Simulation summary

Formula & Method & Remark & Result & expt. \\
\hline
NiSi contact on InGaP₂(110) & r²SCAN with HSE06 band edges & this method failed a lab check: a barrier's change between two contacts on one III–V crystal; this method failed a lab check: a barrier's change between two nitrides or other such compounds on Si or Ge & φBn 0.748 eV; φBp 0.985 eV & - \\
monolayer PtSe2 on TiTe2 & r²SCAN+rVV10 with HSE06 band edges & this method failed a lab check: a barrier's change between two contacts, against spectra & φBn 0.885 eV; φBp 0.856 eV & - \\
Pt(110)/Y₂S₃(101̄) & r²SCAN+rVV10 with HSE06 band edges & this method failed a lab check: a barrier's change between two metals on one substrate & φBn 1.34 eV; φBp 1.00 eV & - \\
Ta₂C(101̄0)/B₄C(010) & r²SCAN+rVV10 with HSE06 band edges & this method failed a lab check: a barrier's change between two metals on one substrate & φBn 2.13 eV; φBp 1.65 eV & - \\
Na(110) on ZrO2(101) (tetragonal zirconia structure) & r²SCAN+rVV10 with HSE06 band edges & - & φBn 0.532 eV & - \\
Ir(111) on BaWO4(001) (scheelite structure) & r²SCAN+rVV10 with HSE06 band edges & - & φBn 2.42 eV & - \\
Ni(100)/ferroelectric orthorhombic ZrO₂(110), lattice match 2 & r²SCAN+rVV10 with HSE06 band edges & this method failed a lab check: a barrier's change between two metals on one substrate & φBn 2.33 eV; φBp 3.17 eV & Ni on ZrO2: Schottky barrier for electrons 3.2 eV (ALD film on (100) Si, internal photoemission); Ni on ZrO2 (cubic): Schottky barrier for holes 3.76 eV (single crystal, (001) face, yttria-stabilised, about 0.5 monolayer Al at interface, XPS) \\
YSe(100)/Lu₂Si₂O₇(110) & r²SCAN+rVV10 with HSE06 band edges & this method failed a lab check: a barrier's change between two metals on one substrate & φBn 0.922 eV; φBp 5.80 eV & - \\
ZrAl₃(001)/Sr₃Ti₂O₇(001) & r²SCAN+rVV10 with HSE06 band edges & this method failed a lab check: a barrier's change between two metals on one substrate & φBn 0.0523 eV; φBp 3.40 eV & - \\
P-3m1 Ni2In3(0001) on F-43m InAs(111)A & r²SCAN+rVV10 with HSE06 band edges & this method failed a lab check: a barrier's change between two metals on one substrate & φBn -0.0472 eV; φBp 0.338 eV & - \\
amorphous Hf1O1.22N0.52 on GaN & r²SCAN with hybrid band edges & a learned potential made the glass; this method failed a lab check: barrier for electrons & ΔEc (Hf₁O₁.₂₂N₀.₅₂ relative to GaN) 0.974 eV & - \\
Cu(001)/LaInO₃(100) stack & r²SCAN+rVV10 with HSE06 band edges & - & φBn 1.41 eV & - \\